Simulation summary

crystal	space group	case	method	remark	result
B2 NiGa	-	-	PBEsol+DMFT	-	largest long-lived d-shell local moment in the paramagnetic state 0.039 μB; largest equal-time local magnetic moment of any d shell 0.956 μB; quasiparticle mass enhancement 1.199
Fe5PdNi6	Cmmm	-3% strain applied along the [100] axis	PBEsol+DMFT	-	largest long-lived d-shell local moment in the paramagnetic state 2.359 μB; largest equal-time local magnetic moment of any d shell 2.652 μB
CoIr3Ga4	Im-3m	-	PBEsol+DMFT	-	largest long-lived d-shell local moment in the paramagnetic state 0.404 μB; largest equal-time local magnetic moment of any d shell 1.434 μB; quasiparticle mass enhancement 1.378
MnCuZn6	P4/mmm	+1% biaxial strain in the (001) plane	PBEsol+DMFT	-	largest long-lived d-shell local moment in the paramagnetic state 2.686 μB; largest equal-time local magnetic moment of any d shell 2.971 μB
MnCoFe2	P4/mmm	-	PBEsol+DMFT	-	largest long-lived d-shell local moment in the paramagnetic state 1.765 μB; largest equal-time local magnetic moment of any d shell 2.532 μB
molybdenum oxide dibromide	C2/m	+1.2% biaxial strain parallel to (100)	PBEsol+DMFT	-	largest long-lived d-shell local moment in the paramagnetic state 0.270 μB; largest equal-time local magnetic moment of any d shell 1.727 μB; quasiparticle mass enhancement 1.298
Y2Co5Sb2	P4/mmm	-	PBEsol+DMFT	-	largest long-lived d-shell local moment in the paramagnetic state 1.060 μB; largest equal-time local magnetic moment of any d shell 1.645 μB; quasiparticle mass enhancement 2.207
CuSnO2	C2/m	-3% biaxial strain parallel to (010)	PBEsol+DMFT	-	largest long-lived d-shell local moment in the paramagnetic state 0.832 μB; largest equal-time local magnetic moment of any d shell 0.934 μB
NaPdAu3C6N6	P312	-	PBEsol+DMFT	-	largest long-lived d-shell local moment in the paramagnetic state 1.370 μB; largest equal-time local magnetic moment of any d shell 1.553 μB
Y3FeGa5	P-62m	-	PBEsol+DMFT	-	largest long-lived d-shell local moment in the paramagnetic state 1.480 μB; largest equal-time local magnetic moment of any d shell 2.120 μB; quasiparticle mass enhancement 2.337
Mn4Hg2SeTe5	Cm	on the lattice of Cd4Hg2SeTe5	PBEsol+DMFT	-	largest long-lived d-shell local moment in the paramagnetic state 4.862 μB; largest equal-time local magnetic moment of any d shell 4.876 μB
cubic perovskite AgNiF3	-	-	PBEsol+DMFT	-	largest long-lived d-shell local moment in the paramagnetic state 1.928 μB; largest equal-time local magnetic moment of any d shell 1.946 μB
Hf2MoTiO8	C222	-	PBEsol+DMFT	-	largest long-lived d-shell local moment in the paramagnetic state 1.758 μB; largest equal-time local magnetic moment of any d shell 2.141 μB
PdS2O5	C2/c	-	PBEsol+DMFT	-	largest long-lived d-shell local moment in the paramagnetic state 0.013 μB; largest equal-time local magnetic moment of any d shell 0.794 μB
Ba2RhPdSn4	Amm2	at 6 GPa	PBEsol+DMFT	-	largest long-lived d-shell local moment in the paramagnetic state 0.015 μB; largest equal-time local magnetic moment of any d shell 1.081 μB; quasiparticle mass enhancement 1.019
Zr3NiLiCuAl3	P-62c	-	PBEsol+DMFT	-	largest long-lived d-shell local moment in the paramagnetic state 0.008 μB; largest equal-time local magnetic moment of any d shell 1.001 μB; quasiparticle mass enhancement 1.011
Fe6InGe	P4/mmm	in the Fe6AlGe lattice	PBEsol+DMFT	-	largest long-lived d-shell local moment in the paramagnetic state 1.752 μB; largest equal-time local magnetic moment of any d shell 2.293 μB
Sc2Rh6B	Fm-3m	-	PBEsol+DMFT	-	largest long-lived d-shell local moment in the paramagnetic state 0.076 μB; largest equal-time local magnetic moment of any d shell 1.237 μB; quasiparticle mass enhancement 1.137
TiNiAgAl	F-43m	-	PBEsol+DMFT	-	largest long-lived d-shell local moment in the paramagnetic state 0.164 μB; largest equal-time local magnetic moment of any d shell 1.715 μB; quasiparticle mass enhancement 1.260
FeCo5Ga2	I4/mmm	-	PBEsol+DMFT	-	largest long-lived d-shell local moment in the paramagnetic state 2.497 μB; largest equal-time local magnetic moment of any d shell 2.737 μB
IrPtNiSi3	Pmm2	-	PBEsol+DMFT	-	largest long-lived d-shell local moment in the paramagnetic state 0.000 μB; largest equal-time local magnetic moment of any d shell 0.968 μB; quasiparticle mass enhancement 1.028
TiTa4W5	P4/mmm	-	PBEsol+DMFT	-	largest long-lived d-shell local moment in the paramagnetic state 0.142 μB; largest equal-time local magnetic moment of any d shell 1.594 μB; quasiparticle mass enhancement 1.022
1T-NbS2	P-3m1	-0.5% uniaxial strain along [0001]	PBEsol+DMFT	-	largest long-lived d-shell local moment in the paramagnetic state 0.163 μB; largest equal-time local magnetic moment of any d shell 1.675 μB; quasiparticle mass enhancement 1.112
SrCr2NiF8	Cmmm	-	PBEsol+DMFT	-	largest long-lived d-shell local moment in the paramagnetic state 3.919 μB; largest equal-time local magnetic moment of any d shell 3.948 μB
V5RhIn2	P-4m2	+4.5% shear deformation between [100] and [001]	PBEsol+DMFT	-	largest long-lived d-shell local moment in the paramagnetic state 0.370 μB; largest equal-time local magnetic moment of any d shell 2.001 μB; quasiparticle mass enhancement 1.391
NiCo6Ag	P4/mmm	-	PBEsol+DMFT	-	largest long-lived d-shell local moment in the paramagnetic state 1.275 μB; largest equal-time local magnetic moment of any d shell 1.746 μB; quasiparticle mass enhancement 3.063
TiIrCuIn	F-43m	+0.8% biaxial strain in the (111) plane	PBEsol+DMFT	-	largest long-lived d-shell local moment in the paramagnetic state 0.187 μB; largest equal-time local magnetic moment of any d shell 1.579 μB; quasiparticle mass enhancement 1.117
Ba2PtNiS6	Fm-3m	pressurized to 3 GPa	PBEsol+DMFT	-	largest long-lived d-shell local moment in the paramagnetic state 0.099 μB; largest equal-time local magnetic moment of any d shell 1.052 μB; quasiparticle mass enhancement 1.038
Hf2TiO5	Cmc21	at 8 GPa	PBEsol+DMFT	doubtful: the cells may differ in a second way, such as a distortion that only some of them made, so their differences needn't come from the stated change	largest long-lived d-shell local moment in the paramagnetic state 1.752 μB; largest equal-time local magnetic moment of any d shell 1.973 μB
Ca2LaPt2PdGe3	Amm2	-	PBEsol+DMFT	-	largest long-lived d-shell local moment in the paramagnetic state 0.026 μB; largest equal-time local magnetic moment of any d shell 0.766 μB; quasiparticle mass enhancement 1.003
K5Co2S4Br	I4mm	-	PBEsol+DMFT	-	largest long-lived d-shell local moment in the paramagnetic state 2.782 μB; largest equal-time local magnetic moment of any d shell 2.827 μB
Nb2AlC MAX phase	P63/mmc	+1.2% uniaxial strain along [11-20]	PBEsol+DMFT	-	largest long-lived d-shell local moment in the paramagnetic state 0.101 μB; largest equal-time local magnetic moment of any d shell 1.697 μB; quasiparticle mass enhancement 1.080